Calculated properties

| Compound | Space group | System | Functional | Remark | Result | experimental value |
|---|---|---|---|---|---|---|
| Mn5FeAl3 | Fmm2 | - | r2SCAN | - | Voigt-Reuss-Hill Poisson ratio ν$_{VRH}$ 0.243; polycrystalline longitudinal sound velocity 7.787 km s⁻¹; transverse wave speed c$_{T}$ in a polycrystalline solid 4.537 km s⁻¹; θ$_{D}$ from the mean sound velocity 669.3 K | - |
| ScGaCO | R-3m | on the lattice of ScAlCO | r2SCAN | - | average distance from each atom to its closest neighbor 2.027 Å; average Ga-site bond length (4 nearest neighbors) 1.994 Å | - |
| chalcopyrite MgGeSb$_{2}$ | - | - | N12 | - | cell volume per atom 30.9 Å³/atom | - |
| Sc$_{2}$HfTaO | P4/mmm | - | AM05 | - | average DOS within approximately ±0.2 eV of the Fermi level 0.843 states/eV per atom | - |
| tetragonal BaPdSnSi2 | I4mm | on the lattice of BaPdGeSi2 | r2SCAN | - | ρλ figure of merit for c-axis transport 26.20 10⁻¹⁶ Ω m² | - |
| CoPt$_{2}$Al$_{4}$ | R$\bar{3}$m | ε$_{biax}$ = +1.2% in the (0001) plane | r2SCAN | - | a 4.219 Å; unit-cell parameter c 20.14 Å; density 8.935 g/cm3; average distance from each atom to its closest neighbor 2.536 Å; shortest bond length from Co to its first coordination sphere 2.554 Å; d$_{max}$ from Co to its first coordination shell 2.931 Å | - |
| InGaNAs | R3m | ε$_{biax}$ = -1% in the (0001) plane | PBEsol | - | lowest optical phonon frequency at Γ (imaginary shown as negative) 30.55 cm^-1 | - |
| Ir2PdGa3 | P4/mmm | +1.5% shear strain between [100] and [001] | r2SCAN | - | lowest optical phonon frequency at Γ (imaginary shown as negative) 48.04 cm^-1 | - |
| Mg3Cd2ZnTe6 | P-4m2 | - | r2SCAN | - | a 4.551 Å; unit-cell parameter c 19.34 Å; density 4.680 g/cm3; average distance from each atom to its closest neighbor 2.773 Å | - |
| Y$_{2}$Tl$_{2}$SSe$_{3}$ | P3m1 | - | vdW-DF | doubtful: it includes the strain energy of another functional's geometry | E$_{f}$ -1.58 eV per atom | - |
| Ti$_{3}$Ru | Cmcm | - | r2SCAN | - | average DOS within approximately ±0.2 eV of the Fermi level 0.879 states/eV per atom; relative energy vs. the Immm polymorph 44.88 meV per atom | - |
| Ag$_{2}$CuSbTe$_{4}$ | I$\bar{4}$2m | - | PBEsol | - | average DOS within approximately ±0.2 eV of the Fermi level 0.450 states/eV per atom; G$_{VRH}$ 10.83 GPa; Young's modulus (Voigt–Reuss–Hill average) 30.34 GPa; C$_{11}$ 61.50 GPa; C$_{12}$ 44.98 GPa; C$_{13}$ 45.85 GPa | - |
| YLuAgO2 | I4mm | - | MACE-MPA-0 (machine-learned potential) | - | cell volume per atom 18.0 Å³/atom | - |
| ZnS | P3m1 | ε$_{biax}$ = -0.5% in the (10$\bar{1}$0) plane | HSE06 | - | calculated energy gap 3.34 eV | unstrained ZnS (phase not stated): band gap = 3.6 eV (bulk) |
| Ir$_{2}$Cu$_{2}$Ni | R$\bar{3}$m | at the lattice parameters of Ir$_{2}$Cu$_{2}$Pd | r2SCAN | - | lowest optical phonon frequency at Γ (imaginary shown as negative) 60.58 cm^-1 | - |
| CaAl2O4 | P21/m | +1.2% uniaxial strain along [100] | B1WC | - | calculated energy gap 6.64 eV | - |
| HfCr$_{5}$Ga$_{2}$ | P$\bar{4}$m2 | - | MACE-MPA-0 (machine-learned potential) | - | G$_{VRH}$ 89.08 GPa; Young's modulus (Voigt–Reuss–Hill average) 225.1 GPa; C$_{11}$ 315.4 GPa; C$_{12}$ 60.05 GPa; C$_{13}$ 100.7 GPa; C$_{33}$ 273.6 GPa | - |
| HgZn$_{5}$Se$_{6}$ | P3m1 | at the lattice parameters of HgZn$_{5}$S$_{6}$ | TASK | - | calculated energy gap 1.95 eV | - |
| Ti$_{3}$NbSi$_{8}$ | Cm | - | r2SCAN-L | doubtful: it includes the strain energy of another functional's geometry | ΔE$_{mix}$ vs. Cmcm NbSi$_{2}$ and Cmcm TiSi$_{2}$ -1.016 meV per atom | - |
| Be3CdSeTe3 | R3m | - | r2SCAN | without LO-TO splitting | highest Γ-point phonon frequency 532 cm^-1 | - |
| rutile-type OsO$_{2}$ | - | shear strain of +5.4% between the [110] and [001] directions | r2SCAN | - | λ$_{ep}$ 0.348; average distance an electron travels between collisions at 300 K 9.333 nm | - |
| ZrTiTe4 | C2/m | - | LDA | - | cell volume per atom 27.1 Å³/atom | - |
| Y$_{2}$InSbTe$_{6}$ | Cm | - | r2SCAN+D3(BJ) | - | reciprocal of the direction-averaged inverse hole effective mass 0.387 m₀ | - |
| SrPtPdZn | R3m | - | MACE-MPA-0 (machine-learned potential) | - | cell volume per atom 22.4 Å³/atom | - |